Q: What does r2SCAN+rVV10 give for the reaction Nb-O + HCl → Nb-Cl + H-O of one molecule with one Nb-O bond in non-crystalline Nb2O5 (at a typical 1.9 Å bond making Nb–O–Nb angles of 106° and 131°, target Nb bonded to 6 O, leaving O to 3 Nb) (remark: this method missed its lab check on reaction energies; a learned potential made the glass; other bonds change too; the search is unsure in glasses with a metal; the molecule falls apart with no barrier; the attacked bond doesn't fully break; includes a lasting rearrangement of the glass)?
A: The free energy of reaction (each gas at 1 bar, 25 °C) is 0.80 eV, the free energy of reaction (each gas at 1 bar, 400 °C) is 1.40 eV and the free energy of reaction (each gas at 1 bar, 900 °C) is 2.17 eV.

Task: estimate the r2SCAN+rVV10 result for the reaction Se-Se + HCl → Se-Cl + H-Se of one molecule with one Se-Se bond in non-crystalline GeSe2 (at one typical 2.35 Å bond, attacked Se bonded to 1 Se and 1 Ge, leaving Se bonded to 1 Se and 1 Ge at 99° to the bond) (remark: this method missed its lab check on reaction energies; a learned potential made the glass).
Answer: free energy of reaction (each gas at 1 bar, 25 °C) 1.04 eV, free energy of reaction (each gas at 1 bar, 400 °C) 1.59 eV and free energy of reaction (each gas at 1 bar, 900 °C) 2.29 eV